Simulation summary

## orthorhombic HfZr2Ni2AuZn3 (Amm2, orthorhombic)
r2SCAN results
Zr quadrupolar coupling magnitude: 11.6 MHz
maximum zirconium nuclear quadrupole resonance (NQR) frequency: 3.43 MHz
principal EFG component V_zz at the Ni site: 6.80 ×10²¹ V/m²
EFG asymmetry (Ni): 0.03
Ni quadrupolar coupling magnitude: 26.6 MHz
maximum nickel nuclear quadrupole resonance (NQR) frequency: 13.3 MHz